DFT results

* InGaZnO4 (amorphous, quench rate = 3 K/ps), O atom (bonded to 1 In, 1 Ga and 1 Zn; 3.89 Å from the defect) at interstitial H (charge +1; as a hydroxyl; nearest metals Zn at 2.4 Å, Zn at 2.5 Å, In at 2.7 Å, Ga at 2.7 Å and Zn at 2.8 Å): r2SCAN meta-GGA (remark: not checked against measurements; a learned potential made the glass; includes a lasting rearrangement of the glass; without the cell's charged background, about 0.2 eV higher per unit of positive charge; with the core hole its sign may differ) initial-state O 1s binding-energy shift (relative to its element's mean in the defect-free film) 0.15 eV, initial-state O 1s binding-energy shift (relative to the same atom without the defect) 0.51 eV